Calculated properties

BEEF-vdW predicts that a neutral v_{In} center (site 1 of 2) in tetragonal Pd12AuIn3 (No. 123) (32-atom cell, μi = μi(pure element)) (remark: doubtful: it includes the strain energy of another functional's geometry) has a ΔEf of 2.7 eV. DFT-PBEsol gives monoclinic Mg5Se2S2Te (No. 8) a harmonic mean of the directional hole effective masses of 0.746 mₑ and an excess enthalpy over a mechanical mixture of I4/m Mg5Se4Te and I4/m Mg5S4Te of 4.878 meV per atom.